First-principles data

ScTi3N4 (scandium titanium nitride) (P63/mmc), lattice parameters set to YTi3N4 values / MACE-MPA-0 (machine-learned potential) / bulk modulus 179 GPa
A15 Nb3Sn (Pm-3n) / PET-OMat-S (machine-learned potential) (remark: doubtful: the cell is unstable against strain in DFT) / bulk modulus 149 GPa; vs lab value: bulk modulus 165 GPa (A15, 35 K, adiabatic)
intermetallic Cu7Ag (Fm-3m) / r²SCAN / bulk modulus 152 GPa
C6H9GaF3NO (P21/c) / rVV10 / bulk modulus 15 GPa
Ga4Al3P3As4 (Imm2) / SevenNet-0 (machine-learned potential) / bulk modulus 71 GPa
Cd6ZnTe7 (cadmium zinc telluride) (R3m) / MACE-MPA-0 (machine-learned potential) / bulk modulus 34 GPa
intermetallic TaVW6 (Cmmm) / HSE / bulk modulus 300 GPa
beta-CuCNS (R3m) / GGA-PBEsol / bulk modulus 57 GPa
ordered Sr0.5Ca0.5O2 (C2/m) / GGA-PBEsol / bulk modulus 81 GPa
Pt3SiGe4 (Pm) / r²SCAN / bulk modulus 125 GPa
intermetallic Mn4GaSn (Cmmm) / SevenNet-l3i5 (machine-learned potential) (remark: doubtful: it relaxed to a cell whose proportions differ from the given one's by over 8%) / bulk modulus 106 GPa
Ga4GeSb2Se (I-42m) / GGA-PBEsol / bulk modulus 53 GPa
Ag2IrBr6 (silver iridium bromide) (R-3) / r²SCAN+D3(BJ) / bulk modulus 23 GPa
Ca2AsH (P4/nmm), lattice parameters set to Ca2SbH values / HSE / bulk modulus 28 GPa
AgCu2AsSe4 (I-42m), lattice parameters set to AgCu2SbSe4 values / SevenNet-l3i5 (machine-learned potential) / bulk modulus 42 GPa
PbTaNO2 (P4/mmm) / SevenNet-l3i5 (machine-learned potential) / bulk modulus 198 GPa
CsRbPdGe2 (cesium rubidium palladium germanide) (P-6m2) / PET-OMat-S (machine-learned potential) / bulk modulus 16 GPa
B4As3N (P-43m) / DFT-LDA / bulk modulus 180 GPa
AuAlTe2 (I-42d) / optPBE-vdW / bulk modulus 48 GPa
SrNbF6 (Fm-3m) / GGA-PBEsol / bulk modulus 52 GPa
Na2LiMnH6 (sodium lithium manganese hydride) (P-3m1) / DFT-LDA / bulk modulus 21 GPa
intermetallic MoMn2Ga (Fm-3m) / r²SCAN (remark: doubtful) / bulk modulus 131 GPa
Li2InGaSe4 (lithium indium gallium selenide) (I-42m) / DFT-LDA / bulk modulus 28 GPa
BiSbSeTe2 (R3m) / PET-OMat-S+D3(BJ) (machine-learned potential) / bulk modulus 36 GPa